Task: estimate the r²SCAN+rVV10 result for Tl5SbS4Cl2 in No. 38.
Answer: effective hole mass parallel to a 0.35 mₑ, hole effective mass along b 0.76 mₑ and m*h,∥c 0.97 mₑ

Q: What does DFT-r2SCAN give for Hf4C3P in No. 166?
A: The closest Hf–C contact distance is 2.27 angstrom and the closest Hf–P contact distance is 2.62 angstrom.

Q: What does r²SCAN+rVV10 shifted to the HSE06 gap give for GaSb3Se6 in No. 36?
A: The refractive index for 589 nm light polarised parallel to the a-axis is 4.63, the real part of the refractive index for E ∥ b at 589 nm is 4.10 and the RI at 589 nm (along c) is 4.19.

Q: What does r²SCAN+rVV10 give for SrPd2Bi2 in P21/m?
A: The dip position in the reflection spectrum is 480 nm and the dip reflectance is 30 %.